According to transition-state theory on optB88-vdW//r2SCAN+rVV10, the reaction O-[C3H9Si]* + MoCp2H2 → O-MoH(C5H5)2* + [C3H9Si]H (MoCp2H2 = bis(cyclopentadienyl)dihydridomolybdenum) at a full inhibitor layer of (dimethylamino)trimethylsilane (bound by SiMe3(NMe2) + H* → SiC3H9* + C2H7N; 2.7 per nm²) on amorphous Al2O3 with 7.2 OH per nm² (1.11 nm² cell, gas at 10 Pa) (remark: not checked against measurements; from a constrained structure, not a true saddle; one patch of a glass that a learned potential made; the slab has a lower form; with estimated vibrations) has a Arrhenius activation energy of the reaction from the adsorbed state (250 °C) of 3.38 eV, a log10 of the rate constant of the reaction from the adsorbed state in s⁻¹ (250 °C) of -20.3, a log10 of the reverse rate constant in s⁻¹ (250 °C) of -4.7 and a log10 of the reaction probability per collision (250 °C) of -30.2. According to HSE06//r2SCAN+rVV10, the reaction O(surface) + 2 HF(g) → 2 F(surface) + H2O(g) on fluorinated bixbyite In2O3(111), with 3.4 bridging F per nm², after replacing 0.6 O per nm² by 2 F each (1.78 nm² slab cell) (remark: not checked against measurements) has a mean reaction energy (from zero up to this coverage) of -1.31 eV. According to DFT (PBEsol), the perovskite polymorph of NaTaO3 ((001) film at -3% biaxial strain, space group Pna21) (remark: not checked against measurements) has a lowest zone-center optical phonon (20-atom cell, no LO-TO splitting) of 65 cm-1 and a highest zone-center optical phonon (20-atom cell, no LO-TO splitting) of 963 cm-1. According to DFT (r2SCAN), an In atom (bonded to 6 O; 3.66 Å from the defect) at an O vacancy holding one H (charge -1; as H on metal; the missing O was bonded to 4 In; nearest metals In at 2.2 Å, In at 2.2 Å, In at 2.2 Å, In at 2.3 Å and In at 3.6 Å) in amorphous phase of In-Ga-Zn-O with 10:1:1 cation stoichiometry (remark: not checked against measurements; a learned potential made the glass; it may ionize in a larger cell; metals trap two of the electrons, and in HSE06 such forms are almost never as stable as charge +1; without the cell's charged background, about 0.2 eV higher per unit of positive charge; with the core hole its sign may differ) has an initial-state In 1s binding-energy shift (relative to its element's mean in the defect-free film) of 0.19 eV and an initial-state In 1s binding-energy shift (relative to the same atom without the defect) of 0.07 eV. According to optB88-vdW//rev-vdW-DF2, N2H4(ads) → NH2NH(ads) + H(ads) on Mo(110) at a Cl precoverage of 8.9 nm⁻² (slab cell with a surface area of 1.12 nm²) (remark: the same calculation in rev-vdW-DF2 missed its lab check on clean surfaces' barriers; the barrier may be too high, as the path starts above the reactants' lowest state; the layer rearranges into a higher form than its reference, and a lower one may exist) has an energy of the transition state relative to the gas-phase reactant of 0.67 eV and an energy of the transition state less that on the clean surface, both relative to the gas of 1.76 eV. At the r2SCAN + T-matrix and Boltzmann transport level, magnesium incorporated on the silicon sublattice in zinc-blende GeSi in F-43m, no. 216 (ordered model, q = -2, n_def = 1×10²⁰ cm⁻³, T = 300 K, BTE-RTA without phonon-carrier scattering) (remark: this method missed its lab check on dopants that give free carriers; the change in the bonds probably reaches beyond the atoms calculated; the real, disordered material conducts heat much less well) shows a phonon frequency (below which 50% of the heat is carried) of 1.5 THz and a phonon mean free path (below which 50% of the heat is carried) of 700 nm. According to rev-vdW-DF2, the band of the Si-N stretch of NH2 bonded to Si (mixed with the motion of the slab's own bonds; 2 modes per cell) at the reacting site before the step N-H* + HfCp(NMe2)3 → N-Hf(C5H5)(NMe2)2* + HNMe2 on (0001)-oriented β-Si3N4 with 6.0 NH2 and 6.0 NH surface species per nm² (1.5 nm² per periodic cell) (remark: not checked against measurements) has an infrared intensity (per cell, field normal to the surface) of 41 km/mol. According to optB88-vdW//rev-vdW-DF2, the reaction Ni(Me-amd)* → Ni* + Me-amd* on Si-terminated NiSi2(111) (Me-amd: N,N'-dimethylacetamidinate) (remark: the same calculation in rev-vdW-DF2 missed its lab check; a much lower path may exist) has an activation barrier from the adsorbed reactant of 1.25 eV. According to B3LYP-D4/C-PCM, the first intermediate in the aqueous oxidation of the Ge-Si bond of GeH(OH)2-SiH3 (a cluster model of SiGe) by H2O2 (3 further explicit waters, etchant at 1 mol/L, multistep oxidation; at this point: with the bond whole) has a Ge-Si distance (bond to the leaving group) of 2.419 Å. According to HSE06 on r2SCAN geometries, an O atom (bonded to 2 Ga and 2 Zn; 3.67 Å from the defect) at interstitial H (charge -1; as a hydroxyl; nearest metals Ga at 2.4 Å, Ga at 2.6 Å, Ga at 2.6 Å, Ga at 2.8 Å and Zn at 2.8 Å) in a-GaZnO (Ga:Zn = 5:1) (remark: such values missed their lab check; a learned potential made the glass; it may ionize in a larger cell; metals trap two of the electrons, and in HSE06 such forms are almost never as stable as charge +1; includes a lasting rearrangement of the glass) has a quadrupole coupling C_Q of ¹⁷O of 3.20 MHz. At the scalar-relativistic MP2 level, the Ge + Ba system (two neutral atoms in free space) (lowest electronic state found, relative to the separated-atom limit) (remark: not checked against measurements) shows an interaction energy (0.4 Å apart) of 4926.2 eV, an interaction energy (0.45 Å apart) of 3462.3 eV, an interaction energy (0.5 Å apart) of 2514.4 eV, an interaction energy (0.6 Å apart) of 1425.4 eV, an interaction energy (0.7 Å apart) of 853.2 eV and an interaction energy (0.8 Å apart) of 515.7 eV. At the r2SCAN+rVV10 level, the reaction [C2H3O2]* + Ti(NMe2)4 → NMe2* + [C2H3O2]Ti(NMe2)3* (Ti(NMe2)4 = tetrakis(dimethylamido)titanium) at a full inhibitor layer of acetic acid (bound by AcOH → C2H3O2* + ½ H2; 7.6 per nm²), less one molecule per cell, on bare Ru(0001) (1.57 nm² cell) (remark: not checked against measurements) shows a transition-state energy (relative to the separated reactants) of 1.44 eV and an activation barrier (from the adsorbed state) of 2.03 eV. At the DD-RSH-CAM level, Sn on Hf's site in 1T-HfS2 in P-3m1 shows an emission width at 300 K (hole capture at charge -1) of 0.32 eV. According to optB88-vdW//rev-vdW-DF2, O2 adsorbed on Al-terminated RuAl(100) precovered with 16.7 O per nm² (slab cell with a surface area of 1.07 nm²) (remark: the same calculation in rev-vdW-DF2 missed its lab check on clean surfaces; the surface itself rearranges; the layer rearranges into a lower form than its reference; it may split as it lands; the layer has a lower arrangement that the search missed) has an adsorption energy (negative if bound) of -2.87 eV and a change in adsorption energy from the clean surface (positive if weaker) of 0.74 eV. At the r2SCAN+rVV10 level, the reaction Si-C + NH3 → Si-NH2 + H-C of one molecule with one Si-C bond in hydrogenated amorphous silicon carbonitride (SiCN:H) with 39% H (modelled as Si36N22C28H54) (at one 1.9 Å bond picked as typical, with the attacked Si bonded to 1 N and 3 C, and the leaving C to 1 H and 3 Si at angles of 104°, 110° and 121° to the bond, at the transition state) (remark: the glass is a bond-switching model) shows a Bader charge of the attacked Si of 2.88 e, a Bader charge of the leaving C of -1.78 e, a Bader charge of the molecule's N of -1.53 e and a Bader charge of the transferred H of 0.24 e. At the hybrid DFT (HSE06) level, interstitial Ti in monoclinic HfO2 in P21/c (charge -1, spin 1/2, about C1 symmetry, nucleus: Ti with 6 O at 2.05 to 2.64 Å and 3 Hf at 2.51 to 2.79 Å, part of the defect and with the most spin) (remark: not checked against measurements) shows a quadrupole coupling eQVzz/h of ⁴⁷Ti of 60.1 MHz and a field-gradient asymmetry η of 0.66. According to DFT (r2SCAN), a Ga atom (bonded to 4 O at 1.82 to 1.88 Å) in amorphous In-Ga-Zn oxide (In:Ga:Zn = 4:2:3) (defect-free, quenched sample 4) (remark: such values missed their lab check; a learned potential made the glass) has a quadrupole coupling C_Q of ⁷¹Ga of -14.1 MHz and a field-gradient asymmetry η of 0.58. At the TASK level, an O vacancy with 2 N in place of 2 O beside it near the interface of amorphous HfO2 on amorphous In2O3 (2.0 Å into the amorphous HfO2 from interface 1) (remark: one site in one model; the same calculation in HSE06 missed its lab check) shows a transition level above valence band of amorphous In2O3 (+2/0) of 1.44 eV. According to RPBE on rescaled r2SCAN geometries, S_{i} diffusion in NiAl in Pm-3m, no. 221 (remark: not checked against measurements; the small cell strains the saddle, raising its energy) has a migration barrier for diffusion in three dimensions (without zero-point energy) of 0.37 eV and a migration barrier for diffusion in three dimensions (with zero-point energy from r2SCAN) of 0.36 eV. According to DFT (r2SCAN), TiN in Fm-3m, no. 225 ((110)[1-10] shear superimposed on a constant hydrostatic tensile stress of 2 GPa, other stress components relaxed, stress and strain relative to the hydrostatic state) has a lowest phonon frequency (over a small supercell's wavevectors without the translations, negative if imaginary, at 10.5% shear strain) of 1.75 THz. At the scalar-relativistic r2SCAN level, an isolated pair of neutral Ca and Cd atoms (lowest electronic state found, relative to the separate atoms) (remark: not checked against measurements) shows an interaction energy (1.2 Å apart) of 63.42 eV, an interaction energy (1.3 Å apart) of 43.65 eV, an interaction energy (1.4 Å apart) of 30.36 eV, an interaction energy (1.5 Å apart) of 21.41 eV, an interaction energy (1.6 Å apart) of 15.34 eV and an interaction energy (1.8 Å apart) of 8.281 eV. According to HSE06 on r2SCAN geometries, an O atom (bonded to 1 In, 1 Ga and 1 Zn; 2.81 Å from the defect) at interstitial H (charge -1; as H on metal; nearest metals In at 1.9 Å, In at 1.9 Å, Zn at 2.7 Å, In at 3.2 Å and In at 3.3 Å) in amorphous phase of In-Ga-Zn-O with 3:2:1 cation stoichiometry (remark: such values missed their lab check; a learned potential made the glass; usually not the lowest form at this charge) has a quadrupole coupling C_Q of ¹⁷O of 4.64 MHz. At the HSE06 (partly with r2SCAN force constants) + T-matrix and Boltzmann transport level, As on C's site in 4H-SiC in P63mc (4H polytype, hexagonal (h) C site, charge +1, no free-carrier scattering, 1e20 defects/cm³, averaged over directions) (remark: the same calculation in r2SCAN missed its lab check on dopants that give free carriers) shows a lattice thermal conductivity at 300 K (with only the defect's mass change) of 209 W/(m K). According to optB88-vdW//rev-vdW-DF2, the step HCl(ad) + O(ad) → OH(ad) + Cl(ad) on the Si termination of IrSi(011) (axis convention b < a < c) (remark: not checked against measurements) has a reaction energy (each species adsorbed separately) of -2.41 eV. According to LAK on r2SCAN geometries, an O atom (bonded to 2 In and 1 Ga; 3.29 Å from the defect) at an O vacancy (charge 0; the missing O was bonded to 2 Ga and 1 Zn; nearest metals Zn at 1.6 Å, Ga at 1.8 Å, Ga at 1.8 Å, Zn at 3.2 Å and In at 3.4 Å) in amorphous InGaZnO4 (cooled at 270 K/ps) (remark: such values missed their lab check; a learned potential made the glass) has a quadrupole coupling C_Q of ¹⁷O of 4.15 MHz. According to r2SCAN+rVV10, the etch step (*NH)(*O)2SiF + HF(g) + HF(g) → (*NH)(*O)SiF2 + *OH + HF(g) (HF breaking the Si-O back bond, with a second HF as the proton's relay; NH in place of one of the site's O neighbours) on low-cristobalite SiO2(101) carrying 4.9 single silanol (≡Si–OH) sites per nm² (A_cell = 1.63 nm²) (remark: this method missed its lab check on barriers; a higher saddle may lie on the way) has an activation barrier (from the adsorbed state) of 1.39 eV, a transition-state energy (relative to the separated reactants) of 0.12 eV and a reverse barrier (from the adsorbed products) of 0.54 eV. According to r2SCAN+rVV10//rev-vdW-DF2, adsorbed layer of Si atoms on Ir(211) (slab cell with a surface area of 1.09 nm²) has a mean formation energy per adsorbate (0.9 per nm², against SiH4(g) and H2(g)) of -2.67 eV, a mean formation energy per adsorbate (3.7 per nm², against SiH4(g) and H2(g)) of -2.45 eV, a mean formation energy per adsorbate (5.5 per nm², against SiH4(g) and H2(g)) of -2.15 eV, a mean formation energy per adsorbate (7.3 per nm², against SiH4(g) and H2(g)) of -1.93 eV, a mean formation energy per adsorbate (9.1 per nm², against SiH4(g) and H2(g)) of -1.76 eV and a mean formation energy per adsorbate (11.0 per nm², against SiH4(g) and H2(g)) of -1.59 eV. According to DFT (r2SCAN), a free-standing 0.76 nm thick (110) film of Cu in Fm-3m (6 atomic layers, with 5.5 F atoms/nm² adsorbed in an ordered layer on the top face, 300 K, current along [1-10], by projection on atomic spheres) has a share of the ballistic conductance (on the adsorbed F) of 2.4 %, a share of the ballistic conductance (layer 1 from the top) of 17.4 %, a share of the ballistic conductance (layer 2 from the top) of 15.8 %, a share of the ballistic conductance (layer 3 from the top) of 16.0 %, a share of the ballistic conductance (layer 4 from the top) of 16.6 % and a share of the ballistic conductance (layer 5 from the top) of 16.1 %. At the RPBE//rev-vdW-DF2 level, C2H5 on the Al-precovered (13.8 atoms nm⁻²), Al/Sc-terminated Al3Sc(111) surface (slab cell with a surface area of 1.16 nm²) (remark: the same calculation in rev-vdW-DF2 missed its lab check on clean surfaces) shows a formation energy (against CH4(g) and H2(g)) of 1.68 eV and a change in adsorption energy from the clean surface (positive if weaker) of -0.02 eV. At the ωB97M-V//ωB97X-D3(BJ) level, gaseous W(CO)5(PH3) (name: pentacarbonyl(phosphine)tungsten) (remark: not checked against measurements; far from the other functionals) shows a vertical ionization energy of 7.73 eV and an adiabatic ionization energy of 7.53 eV. At the RPBE on rescaled r2SCAN geometries level, a suspended (100)-oriented film, 0.56 nm in thickness, of PtSi in Pnma, no. 62 (8 atomic layers thick, Si surface and Pt subsurface layers on each side, 0.96 Å apart before relaxation) (remark: this method missed its lab check on elements' work functions) shows a work function of 4.98 eV. According to RPBE ΔSCF on r2SCAN+rVV10 geometries, an O atom (bonded to C and Zr) of gaseous methoxo(methyl)bis(methylcyclopentadienyl)zirconium (Zr(MeCp)2Me(OMe)) (molecule in vacuo) (remark: its lab check passed, but lacked some of these elements) has a core-level O 1s binding energy (from the vacuum level, calibrated to one measured line) of 536.26 eV and a core-level O 1s binding-energy shift (relative to O bonded to 2 H in gaseous H2O) of -3.64 eV.